First-principles data

Within PBEsol, the (110) surface of Tl2ZrBr6 [C2/m] (11.9 Å film) (remark: doubtful: the cells may differ in a second way, such as a distortion that only some of them made, so their differences needn't come from the stated change) is found to have an electron affinity of 4.1 eV. Within mBJ, NbTaGa<sub>2</sub>Sr<sub>2</sub>O<sub>10</sub> [P-1] is found to have a calculated band gap of 4.3 eV. Within r²SCAN, In substituting for Pd in BaPdGa6 [P4/mmm] (1 in 4) is found to have a substitution energy of 1.5 eV. A neutral Mo antisite on the W site (site 1 of 2) in MoW<sub>2</sub>NbTe<sub>8</sub> [P3m1] (supercell size: 36 atoms, reference: pure elements) was studied in rVV10, where its formation energy equals -0.6 eV. A Te atom occupying a P lattice site in CoTa<sub>4</sub>P [P4/mcc] (substituted fraction x = 1/4) was studied in PBEsol, where its substitution energy equals 3.6 eV. A neutral missing K atom in K<sub>2</sub>GeCl<sub>6</sub> [I4/m] (calculated in a cell of 36 atoms) was studied in r²SCAN (remark: doubtful: the moment doesn't fit the electron count, so bands are partly filled on this k-mesh), where its net spin moment of the cell equals 0.764 μB and its largest spin moment on one atom equals 0.033 μB. Within HSE06, the (110) facet of ZnNiCoZr [F-43m] (8.5 Å thick layer) is found to have a calculated band gap of 0.0 eV. Within PBEsol, the (11-20) facet of HgBeS<sub>2</sub> [R3m] (3.7 Å thick layer) is found to have a surface energy of 0.2 J/m². A neutral Mg vacancy (site 3 of 5) in Mg15Si [P-6m2] (48-atom cell, Si-rich) was studied in PBEsol, where its formation energy equals 0.8 eV. Mg2C [Fm-3m] was studied in HSE06, where its calculated widest gap near the Fermi level equals 1.399 eV and its calculated gap between filled and empty levels equals 1.399 eV. An Ag atom occupying an Al lattice site in double perovskite TaAlSr<sub>2</sub>O<sub>6</sub> [Fm-3m] (substituted fraction x = 1/4) was studied in LDA (remark: doubtful: it includes the strain energy of another functional's geometry), where its substitution energy equals 10.3 eV. Au<sub>2</sub>RbCsSSe [Pm] was studied in r²SCAN0, where its calculated band gap equals 3.1 eV.